DFT results

Crystal  Symmetry  System  Theory  Remark  Result
(101) tetragonal VRh surface  P4/mmm  10.8 Å film  HSE06 hybrid DFT  -  calculated band gap 0.00 eV
KCuSe  P63/mmc  (11-20) surface, 6.2 Å film  HSE12s  -  ionization energy 4.99 eV
vysotskite (PdS)  P42/m  Cu substituting for Pd (site 2 of 3), 1 in 16  r2SCAN meta-GGA  -  lattice constant a 6.462 Å; lattice constant c 6.643 Å; mean distance from the doped site to its 4 nearest neighbours 2.327 Å; change in volume per atom -0.254 %
orthorhombic AgCd2AlS4  Ama2  -  r2SCAN meta-GGA  -  mean electron mass 0.21 m_e
rhombohedral Ca3CoMnO6  R-3c  -  DFT (PBEsol)  -  energy of formation -2.36 eV/atom
(110) tetragonal VW3Cr4 surface  P4/mmm  6.3 Å film  r2SCAN meta-GGA  -  work function 4.93 eV
Ti6TeSe5  Cmm2  -  MACE-MPA-0 (machine-learned potential)  doubtful: it includes the strain energy of another functional's geometry  energy of mixing from TiTe and TiSe in the P4/nmm structure 8.277 meV/atom
(001) orthorhombic AuAg surface  Pmma  15.0 Å film  r2SCAN+rVV10+SOC  doubtful  density of states within about 0.2 eV of the Fermi level 0.272 states/eV per atom
(11-20) hexagonal Nb4NiInC2 surface  P-6m2  7.8 Å film  r2SCAN+rVV10  -  calculated band gap 0.00 eV
orthorhombic SrCuInS3  Cmcm  N-for-S substitution (6-fold site), 1 in 18  r2SCAN meta-GGA  -  net spin moment of the cell 0.990 μB; largest spin moment on one atom 0.139 μB
C15 TaCo2  Fd-3m  Ti-for-Co substitution, 25% Ti  DFT-LDA  -  density of states within about 0.4 eV of the Fermi level 1.178 states/eV per atom; net spin moment of the cell 0.000 μB; largest spin moment on one atom 0.000 μB
triclinic ZnGa2SSe3  P1  neutral native Ga interstitial, 35-atom cell, from the pure elements  PET-OMat-S (machine-learned potential)  -  defect formation energy 1.74 eV
rhombohedral Nb7Rh6  R-3m  -  r2SCAN meta-GGA  -  energy of formation -0.42 eV/atom
cubic Sc6Sn2N  Fm-3m  neutral native Sc interstitial, 36-atom cell, from the pure elements  DFT (PBEsol)  -  defect formation energy 4.18 eV
trigonal Mg2Zn4S5Te  P3  -  r2SCAN+D3(BJ)-ATM  -  calculated widest gap near the Fermi level 2.857 eV; calculated gap between filled and empty levels 2.857 eV
triclinic Sn3Ge3Cl16  P1  -  rVV10  -  bulk modulus 14 GPa